Computed values

Formula & Space group & Theory & Direct optical absorption onset E$_{onset}$ at 1 μm⁻¹ [eV] & Theoretical excess of the optical onset over the energy gap [eV] & Direct optical absorption onset E$_{onset}$ at 10 μm⁻¹ [eV] & Direct contribution to the absorption coefficient at 589 nm [per μm] & Theoretical maximum power conversion efficiency of a 0.5 μm thick solar cell from direct absorption [%] \\
\hline
C$_{24}$H$_{22}$Cu$_2$I$_2$N$_4$ & P$\bar{1}$ & r2SCAN+rVV10 shifted to the HSE06 gap & 3.81 & 0.50 & 5.06 & 0.00 & 0.5 \\
SiO$_2$ (silicon(IV) oxide) & P2$_1$/c & r2SCAN shifted to the HSE06 gap & 9.10 & 1.60 & 9.53 & 0.00 & 0.0 \\
C$_{13}$H$_{11}$Cl$_2$N$_3$O$_3$ & P2$_1$ & r2SCAN+rVV10 shifted to the HSE06 gap & 2.99 & 0.00 & 3.41 & 0.00 & 4.4 \\
Rb$_5$NbO$_4$F$_2$ & Amm2 & r2SCAN shifted to the HSE06 gap & 5.83 & 0.64 & 6.95 & 0.00 & 0.0 \\
CaAl$_2$TiO$_6$ & C2/c & r2SCAN shifted to the HSE06 gap & 5.71 & 0.09 & 6.11 & 0.00 & 0.0 \\
C$_9$H$_9$N$_3$O$_4$ & P$\bar{1}$ & r2SCAN+rVV10 shifted to the HSE06 gap & 5.13 & 0.12 & 5.30 & 0.00 & 0.0 \\
RbLuP2S6 & P-1 & r2SCAN shifted to the HSE06 gap & 3.75 & 0.11 & 4.20 & 0.00 & 0.4 \\
C$_6$H$_{20}$CuNiO$_{16}$ & P$\bar{1}$ & r2SCAN+U+rVV10 shifted to the HSE06 gap & 5.89 & 1.32 & 5.96 & 0.00 & 0.0 \\
Mg$_3$Ga$_2$S$_6$ & R3 & r2SCAN shifted to the HSE06 gap & 3.70 & 0.49 & 4.38 & 0.00 & 1.5 \\
Cs$_2$PbBr$_2$F$_2$ & I4/mmm & r2SCAN shifted to the HSE06 gap + SOC & 3.34 & 0.00 & 4.36 & 0.00 & 2.0 \\
LaMn$_4$O(BO$_3$)$_3$ & Cm & r2SCAN+U shifted to the HSE06 gap & 4.45 & 0.61 & 5.81 & 0.00 & 0.0 \\
K3GdSi2O7 & P63/mcm & r2SCAN shifted to the HSE06 gap & 6.10 & 0.87 & 6.72 & 0.00 & 0.0 \\
Cs$_4$Rb$_3$AgF$_8$ & C2/m & r2SCAN shifted to the HSE06 gap & 6.85 & 1.72 & 7.33 & 0.00 & 0.0 \\
Li3LuBr6 & C2/c & r2SCAN+rVV10 shifted to the HSE06 gap & 5.90 & 0.25 & 6.13 & 0.00 & 0.0 \\
ordered Cs$_{0.25}$Na$_{0.5}$Li$_{0.25}$F & Cmcm & r2SCAN shifted to the HSE06 gap & 8.32 & 0.08 & 8.98 & 0.00 & 0.0 \\
ordered K$_{0.5}$Na$_{0.5}$YF$_4$ & Pmmm & r2SCAN shifted to the HSE06 gap & 9.60 & 0.65 & 10.07 & 0.00 & 0.0 \\
Cs2SrH4 & I4/mmm & r2SCAN+rVV10 shifted to the HSE06 gap & 3.84 & 0.00 & 4.51 & 0.00 & 0.2 \\
Mg(H$_2$PO$_4$)$_2$·4H$_2$O & P$\bar{1}$ & r2SCAN+rVV10 shifted to the HSE06 gap & 8.11 & 0.52 & 9.27 & 0.00 & 0.0 \\
C$_{20}$H$_{18}$N$_4$O$_{12}$S$_2$ & P$\bar{1}$ & r2SCAN+rVV10 shifted to the HSE06 gap & 3.94 & 0.47 & 3.98 & 0.00 & 0.2 \\
C$_3$H$_7$NS & P2$_1$2$_1$2$_1$ & r2SCAN+rVV10 shifted to the HSE06 gap & 4.23 & 0.42 & 4.48 & 0.00 & 0.1 \\
ordered Cs$_{0.5}$Rb$_{0.5}$ReO$_4$ & R$\bar{3}$m & r2SCAN shifted to the HSE06 gap & 6.09 & 0.12 & 6.09 & 0.00 & 0.0 \\
Ra$_4$PbF$_{10}$ & R$\bar{3}$m & r2SCAN shifted to the HSE06 gap & 6.40 & 0.24 & 6.43 & 0.00 & 0.0 \\
Fr$_2$CaBr$_4$ & I4/mmm & r2SCAN+rVV10 shifted to the HSE06 gap & 5.43 & 0.10 & 6.34 & 0.00 & 0.0 \\
Y$_2$MgF$_8$ & C2/m & r2SCAN shifted to the HSE06 gap & 9.65 & 0.08 & 10.16 & 0.00 & 0.0 \\
CrP$_3$O$_9$ (chromium(III) metaphosphate) & P$\bar{6}$c2 & r2SCAN+U shifted to the HSE06 gap & 5.56 & 0.05 & 5.60 & 0.00 & 0.0 \\
CsLiPdF$_6$ & P312 & r2SCAN shifted to the HSE06 gap & 4.61 & 0.06 & 4.74 & 0.00 & 0.0 \\
Ag$_6$W$_3$O$_8$(TeO$_3$)$_4$ & C2/c & r2SCAN shifted to the HSE06 gap & 3.94 & 0.05 & 4.06 & 0.00 & 0.1 \\
NaPbScF$_6$ & P$\bar{3}$1c & r2SCAN shifted to the HSE06 gap + SOC & 6.10 & 0.00 & 6.32 & 0.00 & 0.0 \\
Na$_2$PbPaCl$_8$ & P2/m & r2SCAN+rVV10 shifted to the HSE06 gap & 4.68 & 1.30 & 6.33 & 0.00 & 0.1 \\
Sr$_3$Al$_2$N$_4$ & C2/c & r2SCAN shifted to the HSE06 gap & 3.39 & 0.22 & 3.91 & 0.00 & 1.8 \\
ordered W$_{0.5}$Mo$_{0.5}$O$_3$ & R3m & r2SCAN shifted to the HSE06 gap & 4.02 & 0.76 & 4.42 & 0.00 & 0.5 \\
HfO2 & P42/nmc & r2SCAN shifted to the HSE06 gap & 6.46 & 0.09 & 6.71 & 0.00 & 0.0 \\